When Cs3 O8 Ta1 [I-42m, No. 121] (+1.5% biaxial strain in the (110) plane) is calculated with LDA, the average volume per atom is 17.5 Å³/atom.
When C5 Si4 Sn1 [P3m1, No. 156] is calculated with GFN1-xTB (tight binding), the CBM effective mass is 0.66 m_0.
When Janus SnSSe (+0.75% biaxial strain in the (0001) plane) is calculated with LDA (VWN), the computed minimum vertical band gap is 0.827 eV.
When nickel monogermanide [Pnma, No. 62] (on the lattice of PtGe) is calculated with PBE, the near-Fermi-level density of states (DOS, window half-width ≈ 0.4 eV) is 0.457 states/eV per atom.
When zinc metasilicate [R32, No. 155] is calculated with PW91 (remark: doubtful: it includes the strain energy of another functional's geometry), the formation energy from the elements is -2.01 eV/atom. As measured, ZnSiO3 (phase not stated) has a formation enthalpy of -294.6 kcal/mol, or -2.555 eV/atom (298 K).
When O6 Sn1 Sr2 Ti1 [P4/mmm, No. 123] is calculated with SevenNet-0 (machine-learned potential), the average volume per atom is 13.1 Å³/atom.
We ran PBE+SOC on diamond (carbon) (remark: without LO-TO splitting) and found that its highest phonon wavenumber at q = 0 (without LO–TO splitting) is 1316 cm-1. In the lab, it shows a highest zone-centre phonon of 1332 cm⁻¹ (diamond, single crystal, T2g, Raman).
When Ca3In [Fm-3m] (+2% biaxial strain in the (001) plane) is calculated with WC, the average volume per atom is 31.5 Å³/atom.